At the r2SCAN+rVV10 with HSE06 band edges level, a N atom occupying a Te lattice site in rhombohedral GST124 (space group R3m, rhombohedral) (at (0, 0, 0.44) on Wyckoff site 3a, growth optimized to form this defect) shows a formation energy for EF in the middle of the band gap of 2.51 eV. At the DFT (r2SCAN) level, Al on Hf's site next to Zr on Hf's site in monoclinic HfO2 (space group P21/c) shows a charge-state transition level (0/1-) referenced to the VBM of 0.17 eV. According to r2SCAN+rVV10, monoclinic PuB2O6 (space group C2, monoclinic) has a net magnetic moment of the monolayer of 2 μB per formula unit, a layer thickness between outermost atomic planes of 3.46 Å, a bulk layer spacing d of 4.37 Å and a shortest interatomic distance between layers of 2.68 Å. According to r2SCAN with HSE06 band edges, an Al monovacancy in tetragonal AlInP2 (space group I-42d, tetragonal) has a luminescence band width at 300 K for capture of a hole by the defect with charge -3 of 0.22 eV. According to r2SCAN+rVV10 with HSE06 band edges, Ga on the Ag site in tetragonal AlGaAg2Se4 (space group I-4, tetragonal) (Wyckoff position 2a (0, 0, 0)) (remark: further charges may be stable) has a luminescence band width at 300 K for capture of a hole by the defect with charge +1 of 0.39 eV. According to r2SCAN+U, monoclinic MnBaB2O5 (space group P21/c, monoclinic) has a net spin moment of 0.00 Bohr magnetons per atom. According to DFT (r2SCAN), a random alloy of SrSi0.375Ge0.625O3 (space group C2/c) has a mean Si–O NN distance of 1.64 Å and a mean Ge–O NN distance of 1.75 Å. According to r2SCAN+rVV10 with HSE06 band edges, interstitial H in wurtzite CdSe (space group P63mc) (in the growth that favours it most) (remark: further charges may be stable) has a ΔEf(q = +1) with the Fermi energy at the VBM of 0.68 eV and a ΔEf(q = -1) with the Fermi energy at the VBM of 3.74 eV.